Computed values

formula  symmetry  case  theory  remark  result
Zr3W2  I4/mmm  -  LDA  -  density of states N(E) averaged over approximately EF ± 0.2 eV 1.430 states/eV per atom
trigonal PtTe2 (platinum ditelluride)  P-3m1  -  rev-vdW-DF2  -  density of states N(E) averaged over approximately EF ± 0.2 eV 0.432 states/eV per atom; average Fermi velocity 5.668 10⁵ m/s
cubic FeSi2Ti  Fm-3m  lattice parameters set to MnFeSi2 values  PBEsol  -  density of states N(E) averaged over approximately EF ± 0.2 eV 0.851 states/eV per atom; average Fermi velocity 2.781 10⁵ m/s; spin polarisation in the vicinity of the Fermi level 62.36 %; GH 25.18 GPa; elastic modulus C11 355.5 GPa; elastic modulus C12 330.2 GPa
orthorhombic IrPdSi2  Pmc2_1  -  PBEsol  doubtful: the average over energy may be far from the value at the Fermi level itself, and can even change the other way  density of states N(E) averaged over approximately EF ± 0.2 eV 0.214 states/eV per atom
tetragonal Ag8Ni  I4/mmm  (001)-plane biaxial strain: +1.5%  HSE12  -  density of states N(E) averaged over approximately EF ± 0.2 eV 0.225 states/eV per atom; E(ε) − E(0) 1.189 meV/atom; direction-averaged in-plane stress σip (positive for tension) 0.780 GPa
IrTi4Al5  P4/mmm  -  LDA  -  density of states N(E) averaged over approximately EF ± 0.2 eV 0.826 states/eV per atom
tetragonal Pd2Ti  I4/mmm  -  HSE06  -  density of states N(E) averaged over approximately EF ± 0.2 eV 0.425 states/eV per atom; average Fermi velocity 4.902 10⁵ m/s
tetragonal In5Ni2Zr  I4/mmm  (001)-plane biaxial strain: +0.5%  AM05  -  density of states N(E) averaged over approximately EF ± 0.2 eV 0.377 states/eV per atom; E(ε) − E(0) 0.599 meV/atom; direction-averaged in-plane stress σip (positive for tension) 0.869 GPa
GeV2C2Sn  I-4m2  -  HSE06  -  density of states N(E) averaged over approximately EF ± 0.2 eV 0.260 states/eV per atom; spin polarisation in the vicinity of the Fermi level 60.84 %; maximum site-projected spin moment 1.593 μ_B
TaAu5  P4/mmm  -1.5% uniaxial strain along [100]  LAK  -  density of states N(E) averaged over approximately EF ± 0.2 eV 0.421 states/eV per atom
orthorhombic IrTi7  Fmmm  -  vdW-DF  -  density of states N(E) averaged over approximately EF ± 0.2 eV 1.777 states/eV per atom
orthorhombic BiSb3Ti2  Fmm2  (001) plane strained biaxially by +1%, remaining dimensions unchanged  HSEsol  -  density of states N(E) averaged over approximately EF ± 0.2 eV 0.197 states/eV per atom
MnPt6In  P4/mmm  -  SCAN  -  density of states N(E) averaged over approximately EF ± 0.2 eV 0.709 states/eV per atom; spin polarisation in the vicinity of the Fermi level 19.57 %; maximum site-projected spin moment 3.997 μ_B
PdAu5Ag4  Cmmm  -  r²SCAN  -  density of states N(E) averaged over approximately EF ± 0.2 eV 0.250 states/eV per atom; GH 27.00 GPa; Hill-averaged Young's modulus 75.94 GPa; Poisson's ratio (Hill) 0.406; longitudinal acoustic velocity (polycrystalline average) 3.401 km/s; transverse wave speed cT in a polycrystalline solid 1.351 km/s
trigonal AsSbZn  P3m1  (0001) plane strained biaxially by -4.5%, remaining dimensions unchanged  PBEsol  -  density of states N(E) averaged over approximately EF ± 0.2 eV 0.341 states/eV per atom; average Fermi velocity 10.31 10⁵ m/s; E(ε) − E(0) 48.75 meV/atom; direction-averaged in-plane stress σip (positive for tension) -8.907 GPa
USiS  P4/nmm  +1.6% biaxial strain in the (001) plane  r²SCAN  -  density of states N(E) averaged over approximately EF ± 0.2 eV 0.971 states/eV per atom; spin polarisation in the vicinity of the Fermi level 82.03 %; maximum site-projected spin moment 2.228 μ_B
rhombohedral Co3GePdSi3  R3  -  MS-B86bl  -  density of states N(E) averaged over approximately EF ± 0.2 eV 0.433 states/eV per atom
tetragonal RuV7  I4/mmm  -  PBEsol  -  density of states N(E) averaged over approximately EF ± 0.2 eV 1.080 states/eV per atom
monoclinic Ge2Hg2Si  Cm  -  PBEsol  -  density of states N(E) averaged over approximately EF ± 0.2 eV 0.247 states/eV per atom
tetragonal Ag5Cu3  I4mm  -  SCAN+rVV10  -  density of states N(E) averaged over approximately EF ± 0.2 eV 0.243 states/eV per atom
GeSeTe  -  sheet, +0.5% biaxial strain in its plane  PBEsol  -  density of states N(E) averaged over approximately EF ± 0.2 eV 0.544 states/eV per atom; E(ε) − E(0) 0.337 meV/atom; mean normal membrane stress (tension positive) 0.434 N/m
FeSi2  C2/m  -  TM  -  density of states N(E) averaged over approximately EF ± 0.2 eV 0.340 states/eV per atom; energy difference ΔE with respect to the Cmce phase 65.55 meV/atom
Cr6InP  Pm-3  on the lattice of Cr6AlP  MS1  -  density of states N(E) averaged over approximately EF ± 0.2 eV 0.658 states/eV per atom
KNaZnCdBiSb  P3m1  -  PBEsol  -  density of states N(E) averaged over approximately EF ± 0.2 eV 0.090 states/eV per atom